Simulation summary

formula & system & method & result \\
\hline
second transition state in the aqueous cleavage of the Si-N bond of Si(NHSiH3)2(OH)-NHSiH3 (a cluster model of silicon nitride) by water (helped by F⁻) & 3 further explicit waters, etchant at 1 mol/L, associative path; at this point: 2 H transfers & B3LYP-D4/C-PCM & Si–N distance to the leaving group 1.832 angstrom; magnitude of the imaginary wavenumber 976 1/cm \\
third intermediate in the aqueous cleavage of the Si-N bond of Si(NHSiH3)(OSiH3)(OH)-NHSiH3 (a cluster model of silicon oxynitride) by HF with H3O⁺ & 3 further explicit waters, etchant at 1 mol/L, its parts already together, associative path; at this point: adduct & B3LYP-D4/C-PCM & Si–N distance to the leaving group 1.935 angstrom; Si–F distance to the incoming group 1.632 angstrom; angle of the new bond relative to the bond to the leaving group 88 deg \\
third intermediate in the aqueous cleavage of the Si-N bond of Si(NH2)F2-N(SiH3)2 (a cluster model of silicon nitride) by F⁻ & 3 further explicit waters, etchant at 1 mol/L, associative path; at this point: adduct & B3LYP-D4/C-PCM & Si–N distance to the leaving group 2.005 angstrom; Si–O distance to the incoming group 1.730 angstrom; angle of the new bond relative to the bond to the leaving group 91 deg \\
the third intermediate in the aqueous cleavage of the Si-N bond of Si(NH2)2F-NHSiH3 (a cluster model of silicon nitride) by HF & 6 further explicit waters, etchant at 1 mol/L, associative path; at this point: adduct & B3LYP-D4/C-PCM & Si–N distance to the leaving group 1.773 angstrom; Si–O distance to the incoming group 1.865 angstrom; angle of the new bond relative to the bond to the leaving group 176 deg \\
third transition state in the aqueous cleavage of the Si-N bond of Si(OSiH3)(NH2)2-NHSiH3 (a cluster model of silicon oxynitride) by acid hydrolysis with H3O⁺ & 3 further explicit waters, etchant at 1 mol/L, associative path; at this point: 2 H transfers & B3LYP-D4/C-PCM & Si–N distance to the leaving group 1.729 angstrom; magnitude of the imaginary wavenumber 644 1/cm \\
the gas-phase protolysis SiCl4 + HN(CH3)2 → SiCl3N(CH3)2 + HCl & - & ωB97X-D3(BJ) & Si-N distance (new bond, first product) 1.68 angstrom; Mayer bond order of the new Si-N bond in the first product 1.27; Si Hirshfeld charge (first product) 0.38 e; newly formed H–Cl bond distance in product 2 1.28 angstrom; Mayer bond index for the H-Cl bond formed in the second product 0.99 \\
the second transition state in the aqueous cleavage of the Si-N bond of Si(OH)3-NHSiH3 (a cluster model of silicon nitride) by water (helped by acetic acid) & 3 further explicit waters, etchant at 1 mol/L, associative path; at this point: H transfer & B3LYP-D4/C-PCM & Si–N distance to the leaving group 2.004 angstrom; magnitude of the imaginary wavenumber 716 1/cm \\
the first intermediate in the aqueous cleavage of the Si-N bond of Si(NHSiH3)3-NH2 (a cluster model of silicon nitride) by HF with HCl & 3 further explicit waters, etchant at 1 mol/L, its parts already together, associative path; at this point: adduct & B3LYP-D4/C-PCM & Si–N distance to the leaving group 1.991 angstrom; Si–F distance to the incoming group 1.741 angstrom; angle of the new bond relative to the bond to the leaving group 179 deg \\